[r2SCAN ΔSCF on r2SCAN+rVV10 geometries] hydroxylated α-cristobalite SiO₂(101) (single silanols, 4.9 OH/nm²), O atom (in C9H17N2O3Zr; bonded to C and O; accepting an H bond from O; one of 2 alike) of the adsorbed product of the step O-Zr(C5H5)(NMe2)2* + O3 → O-Zr(NMe2)2(C5H5O3)* (earlier: ZrCp(NMe2)3 binds at O-H and loses NMe2 as HNMe2), 0.61 nm⁻² coverage (remark: its lab check passed, but had no case like this; the product may have lower forms; less sure, as electrons probably drifted into a level that the hole pulls down): O 1s BE (vs. E_vac of the adsorbate-free surface, one-point calibration to experiment) = 539.28 eV, XPS chemical shift of O 1s from the substrate component = 1.31 eV, final-state contribution to the O 1s core-level shift relative to the substrate peak = -1.03 eV